When a Si atom (bonded to 3 H and N; Si-N 1.70 Å) of intact adsorbed trisilylamine on fluorinated (1̄11) face of monoclinic-phase HfO₂ carrying 18.3 fluorine atoms per square nanometer (coverage 0.76 per nm²) is calculated with r2SCAN ΔSCF on r2SCAN+rVV10 geometries (remark: not checked against measurements; the surface is metastable, as it has a lower form; a bond of the surface opens), the Si 2p3/2 BE shift from the gas-phase SiH₃(NSi₂H₆) value for Si with bonds to 3 H and N is 0.07 eV, the initial-state part of the Si 2p3/2 binding-energy shift relative to Si bonded to 3 H and N in gas-phase SiH₃(NSi₂H₆) is 1.24 eV and the ΔEFS for Si 2p3/2 relative to Si bonded to 3 H and N in gaseous SiH₃(NSi₂H₆) is -1.17 eV.